With r2SCAN meta-GGA, we obtain for CrB-type NiB a plasma frequency of 5.09 eV, a rms Fermi velocity of 5.47 ×10⁵ m/s, a resistivity times mean free path of 10.9 ×10⁻¹⁶ Ω m², a lowest plasma frequency of 4.30 eV, a highest plasma frequency of 5.72 eV and a resistivity times mean free path along best axis of 8.69 ×10⁻¹⁶ Ω m².
Calculations on monoclinic SrAu2Ga5 (C2/m) with r2SCAN meta-GGA yield a resistivity times mean free path along worst axis of 19.4 ×10⁻¹⁶ Ω m².